First-principles data

Q: What does optB88-vdW//rev-vdW-DF2 give for AlH(CH3)2* → AlH(CH3)* + CH3* on I-precovered, Al-terminated Al3Ta(110) (5.7 I/nm²) (1.4 nm² cell) (remark: this method puts whole depositions too far uphill; an adsorbed state may be short-lived; the layer rearranges into a higher form than its reference, and a lower one may exist)?
A: The reaction energy for separately adsorbed reactants and products is 0.40 eV.

Task: estimate the optB88-vdW//rev-vdW-DF2 result for the reaction (Cp)* + O* → cyclo[CCHCHCHCH]* + OH* on Pt(111) (remark: the same calculation in rev-vdW-DF2 missed its lab check).
Answer: activation energy relative to the separately adsorbed reactants 1.70 eV